Simulation summary

Q: What does DFT-r2SCAN give for BaPt₂Sn₆Sr (#38) (remark: doubtful)?
A: The N(E) within ~0.2 eV of EF is 0.393 states/eV per atom.

Q: What does r2SCAN+rVV10 give for C₆H₂₂N₂O₆P₂ (#14)?
A: The calculated band gap Eg is 7.01 eV.

Q: What does RPA@r2SCAN give for AlCo₂Nb (#123)?
A: The formation energy per atom is -0.28 eV per atom.

Task: estimate the DFT-HSE06 result for TiCrAs2 (Pmc21) (remark: doubtful: it includes the strain energy of another functional's geometry).
Answer: formation energy per atom -0.67 eV per atom

Task: estimate the PET-OMat-S (machine-learned potential) result for Ti4AlGeC2 (P-6m2).
Answer: G_VRH 109.2 GPa, Young's modulus (Voigt–Reuss–Hill average) 261.3 GPa, elastic tensor component C11 288.6 GPa, elastic tensor component C12 81.91 GPa, elastic tensor component C13 62.64 GPa and elastic tensor component C33 298.8 GPa

Q: What does MACE-MPA-0 (machine-learned potential) give for Al₂NiS₄ (#12)?
A: The G_VRH is 17.55 GPa, the Young's modulus (Voigt–Reuss–Hill average) is 48.90 GPa, the Hill-averaged Poisson ratio is 0.393, the polycrystalline longitudinal elastic wave velocity vl is 5.403 km/s, the transverse elastic wave velocity in the polycrystal is 2.266 km/s and the Debye temperature from elastic wave velocities is 298.4 K.

Q: What does DFT-r2SCAN give for Sr2Cr2O5 (Pmmm) (spins ferromagnetic)?
A: The formation energy per atom is -2.59 eV per atom.

Task: estimate the DFT (LDA) result for Mn₄MoTi (#216) ((001) plane strained biaxially by +1.6%).
Answer: calculated band gap Eg 0.00 eV